Simulation summary

orthorhombic Al2Ag10Ca (Fmmm) | r²SCAN (remark: metallic, and in good metals electrons carry most of the heat) | carrier thermal conductivity LσT at 300 K calculated with PBEsol: 76 W m⁻¹ K⁻¹ | bulk modulus divided by modulus of rigidity: 3.26 | longitudinal wave velocity: 3.94 km/s | transverse wave speed c_T: 1.84 km/s | mean acoustic wave velocity: 2.07 km/s | T_D: 233 K | glass limit of κ_lat: 0.61 W m⁻¹ K⁻¹
tetragonal ZnRuY2 (P4/mmm) | r²SCAN (remark: metallic, and in good metals electrons carry most of the heat) | electron thermal conductivity k_e at 300 K (WF law): 36 W m⁻¹ K⁻¹ | bulk modulus divided by modulus of rigidity: 2.18 | longitudinal wave velocity: 4.44 km/s | transverse wave speed c_T: 2.37 km/s | mean acoustic wave velocity: 2.64 km/s | T_D: 285 K | glass limit of κ_lat: 0.67 W m⁻¹ K⁻¹
hexagonal GaPt2Sc (P63/mmc) | r²SCAN (remark: metallic, and in good metals electrons carry most of the heat) | electron thermal conductivity k_e at 300 K (WF law): 27 W m⁻¹ K⁻¹ | bulk modulus divided by modulus of rigidity: 3.54 | longitudinal wave velocity: 4.30 km/s | transverse wave speed c_T: 1.95 km/s | mean acoustic wave velocity: 2.19 km/s | T_D: 254 K | glass limit of κ_lat: 0.69 W m⁻¹ K⁻¹
rhombohedral Zr2B (R-3m) | r²SCAN (remark: metallic, and in good metals electrons carry most of the heat) | electron thermal conductivity k_e at 300 K (WF law): 17 W m⁻¹ K⁻¹ | bulk modulus divided by modulus of rigidity: 1.93 | longitudinal wave velocity: 5.80 km/s | transverse wave speed c_T: 3.21 km/s | mean acoustic wave velocity: 3.57 km/s | T_D: 414 K | glass limit of κ_lat: 1.0 W m⁻¹ K⁻¹
tetragonal Ga3PdRh2 (P4/mmm) | r²SCAN (remark: metallic, and in good metals electrons carry most of the heat) | carrier thermal conductivity LσT at 300 K calculated with PBEsol: 28 W m⁻¹ K⁻¹ | bulk modulus divided by modulus of rigidity: 3.67 | longitudinal wave velocity: 4.95 km/s | transverse wave speed c_T: 2.22 km/s | mean acoustic wave velocity: 2.50 km/s | T_D: 310 K | glass limit of κ_lat: 0.90 W m⁻¹ K⁻¹
tetragonal Pd3MgSc2 (P4/mmm) | r²SCAN (remark: metallic, and in good metals electrons carry most of the heat) | electron thermal conductivity k_e at 300 K (WF law): 66 W m⁻¹ K⁻¹ | bulk modulus divided by modulus of rigidity: 2.92 | longitudinal wave velocity: 4.84 km/s | transverse wave speed c_T: 2.35 km/s | mean acoustic wave velocity: 2.64 km/s | T_D: 304 K | glass limit of κ_lat: 0.79 W m⁻¹ K⁻¹
orthorhombic Al3Co (Cmcm) | r²SCAN (remark: metallic, and in good metals electrons carry most of the heat) | electron thermal conductivity k_e at 300 K (WF law): 50 W m⁻¹ K⁻¹ | bulk modulus divided by modulus of rigidity: 1.48 | longitudinal wave velocity: 7.52 km/s | transverse wave speed c_T: 4.48 km/s | mean acoustic wave velocity: 4.96 km/s | T_D: 618 K | glass limit of κ_lat: 1.6 W m⁻¹ K⁻¹
cubic SnNi4Zr (F-43m) | r²SCAN (remark: metallic, and in good metals electrons carry most of the heat) | electron thermal conductivity k_e at 300 K (WF law): 11 W m⁻¹ K⁻¹ | bulk modulus divided by modulus of rigidity: 2.56 | longitudinal wave velocity: 5.49 km/s | transverse wave speed c_T: 2.78 km/s | mean acoustic wave velocity: 3.12 km/s | T_D: 390 K | glass limit of κ_lat: 1.1 W m⁻¹ K⁻¹
tetragonal Sn2Co (I4/mcm) | r²SCAN (remark: metallic, and in good metals electrons carry most of the heat) | electron thermal conductivity k_e at 300 K (WF law): 59 W m⁻¹ K⁻¹ | bulk modulus divided by modulus of rigidity: 1.58 | longitudinal wave velocity: 4.62 km/s | transverse wave speed c_T: 2.70 km/s | mean acoustic wave velocity: 3.00 km/s | T_D: 340 K | glass limit of κ_lat: 0.81 W m⁻¹ K⁻¹
tetragonal AgCuMg4 (I422) | r²SCAN (remark: metallic, and in good metals electrons carry most of the heat) | electron thermal conductivity k_e at 300 K (WF law): 140 W m⁻¹ K⁻¹ | bulk modulus divided by modulus of rigidity: 2.90 | longitudinal wave velocity: 4.66 km/s | transverse wave speed c_T: 2.27 km/s | mean acoustic wave velocity: 2.55 km/s | T_D: 284 K | glass limit of κ_lat: 0.72 W m⁻¹ K⁻¹
tetragonal PtPd5As (P4/mmm) | r²SCAN (remark: metallic, and in good metals electrons carry most of the heat) | electron thermal conductivity k_e at 300 K (WF law): 63 W m⁻¹ K⁻¹ | bulk modulus divided by modulus of rigidity: 3.24 | longitudinal wave velocity: 4.58 km/s | transverse wave speed c_T: 2.14 km/s | mean acoustic wave velocity: 2.41 km/s | T_D: 287 K | glass limit of κ_lat: 0.79 W m⁻¹ K⁻¹
tetragonal Mo2Ta (P4/mmm) | r²SCAN (remark: metallic, and in good metals electrons carry most of the heat) | electron thermal conductivity k_e at 300 K (WF law): 150 W m⁻¹ K⁻¹ | bulk modulus divided by modulus of rigidity: 2.37 | longitudinal wave velocity: 5.59 km/s | transverse wave speed c_T: 2.90 km/s | mean acoustic wave velocity: 3.25 km/s | T_D: 381 K | glass limit of κ_lat: 0.99 W m⁻¹ K⁻¹